## bare MgO (100) substrate, surface O atom (bonded to 4 Mg, and to Si of the adsorbate; 0.5 Å above the adsorbate-free surface's top heavy atom) beside reacted SiMe3Cl (split into C3H9Si (on O) and Cl (on Mg)), adsorbed at a surface density of 0.71 × 10¹⁴ per cm²
r2SCAN+rVV10 results
remark: other products may be lower
shortest bond length O-Mg: 2.26 Å
longest bond length O-Mg: 2.31 Å
bond length O-Si (to the adsorbate): 1.69 Å